DFT-r2SCAN predicts that trigonal Zr₃₀In₄BCBi₁₈ (No. 157) (NSP calculation) has a ΔHf of -0.5 eV atom⁻¹. r2SCAN+rVV10 predicts that orthorhombic SrHg₂In (No. 63) has a ΔHf of -0.5 eV atom⁻¹. r2SCAN+rVV10 gives tetragonal Rb₂K₄Mg₃Si₃Te₆Se₆ (No. 113) a ΔHf of -1.0 eV atom⁻¹. r2SCAN+rVV10 gives Mg3VS4 (P-3m1) a ΔHf of -1.6 eV atom⁻¹.